First-principles data

Crystal; Symmetry; Case; Functional; Remark; Theoretical band gap [eV]; experiment
Sc2InAlN4; P4/mmm; (110) surface, 6.7 Å film; HSE12; -; 1.72; -
Ba3Ag4Sn2; C2/m; -; HISS; -; 0.00; -
La-Bi compound LaBi3; I4/mmm, tetragonal; (100) surface plane, 9.4 Å thick layer; DFT-HSE06; -; 0.00; -
Ba4AgGe (barium silver germanide); C2/c, monoclinic; (001) surface plane, 12.3 Å thick layer; DFT-r2SCAN; -; 0.00; -
Ba2LaAu; P4mm; (110) surface, 8.3 Å film; HSEsol+SOC; -; 0.00; -
Sr2CeO4 (strontium cerium oxide); Pbam, orthorhombic; (010) surface plane, 15.4 Å thick layer; HISS+SOC; -; 4.52; -
Ta2Se3 (tantalum selenide); P2_1/m, monoclinic; (010) surface plane, 6.7 Å thick layer; HSE12; -; 0.00; -
ScZr3S; Pm-3m; -; DFT-PBEsol; -; 0.00; -
Ga2NP; Pmc2_1, orthorhombic; -; DFT-HSE06; -; 0.99; -
CaPbO3; Pnma; (100) surface, 11.8 Å film; HISS; -; 2.13; -
As4O2SeS3; Cm, monoclinic; -; rev-vdW-DF2; -; 1.06; -
NaAl2TaO6; R-3; -; QSGW; -; 8.01; -
MoCr; Pm-3m; -; MS-PBEl; -; 0.00; -
CaMnNiP2 (calcium manganese nickel phosphide); I-4m2, tetragonal; (100) surface plane, 7.5 Å thick layer; DFT-HSE06; -; 0.00; -
Fe-Co-Ni compound FeCo3Ni2; P3m1, trigonal; (11-20) surface plane, 3.7 Å thick layer; DFT-HSE06; -; 0.00; -
Cs4RuO4 (cesium ruthenium oxide); C2/m, monoclinic; (010) surface plane, 13.2 Å thick layer; BEEF-vdW; -; 0.20; -
ZrSnSe4 (zirconium tin selenide); Cmc2_1, orthorhombic; two-dimensional structure, 3L; HSE06+D3(BJ); -; 1.17; -
Fr2PdBr6 (francium palladium bromide); Fm-3m, cubic; (111) surface plane, 12.4 Å thick layer; DFT-HSE06; -; 2.05; -
ordered HfSi0.5Ge0.5O4; I-4m2, tetragonal; -; DFT-HSE06; -; 6.98; -
Ru-Ir-Co compound RuIr2Co; I4/mmm, tetragonal; (100) surface plane, 5.6 Å thick layer; N12; doubtful; 0.00; -
Y2NiP (yttrium nickel phosphide); Amm2, orthorhombic; -; DFT-PBEsol; -; 0.00; -
Ti-Fe-Pt compound TiFePt2; -; slab model of the (100) surface, ~8 Å thick ({110} of the parent tetragonal lattice), outermost Fe replaced by Ru; DFT (LDA); -; 0.00; -
HfO2 (hafnium oxide); Pbcn, orthorhombic; -; OFR2; -; 4.77; HfO2 (phase not stated): band gap 5.8 eV (approximate value)
Mg2IrZn2; C2/c; (001) surface, 9.9 Å film; DFT-PBEsol; -; 0.00; -
ScAu2Zn2Ga; P-3m1; (11-20) surface, 6.7 Å film; DFT-PBEsol; -; 0.00; -
Ca-Pd-Sn compound Ca3Pd2Sn3; C2/m, monoclinic; (010) surface plane, 6.9 Å thick layer; AM05; -; 0.00; -
Li-Ba-Bi compound LiBaBi; P6_3/mmc, hexagonal; -; mBEEF; -; 0.94; -
AgPbSeF; P4/nmm, tetragonal; (101) surface plane, 11.2 Å thick layer; DFT-PBEsol; -; 0.88; -
Zr-Ta-Fe compound Zr2TaFe; -; slab model of the (110) surface, approx. thickness 9 Å, Mn instead of the outermost Fe; HSEsol; -; 0.00; -
Nb2Si (niobium silicide); I4/mcm, tetragonal; (101) surface plane, 9.8 Å thick layer; DFT-HSE06; -; 0.00; -
YZr5N6 (yttrium zirconium nitride); C2/m, monoclinic; (010) surface plane, 9.7 Å thick layer; MS-PBEl; -; 0.00; -
V4AgGaC2 (vanadium silver gallium carbide); P-6m2, hexagonal; (11-20) surface plane, 7.2 Å thick layer; DFT-HSE06; -; 0.00; -